DFT results

PET-OMat-S (machine-learned potential) predicts that Mg(In) in AuCu4In (No. 216) (1 in 4) has a substitution energy of -0.79 eV.